Calculated properties

tetragonal ZnAl4As4Te [#82] was studied in r2SCAN, where its magnetization M equals 0.0 μB per atom.
monoclinic P15S2 [#7] was studied in r²SCAN+D4, where its magnetization M equals 0.0 μB per atom.
hexagonal Ta3B4As [#187] was studied in r2SCAN, where its magnetization M equals 0.0 μB per atom.
monoclinic CsScTeSe [#11] was studied in r²SCAN+rVV10, where its magnetization M equals 0.0 μB per atom.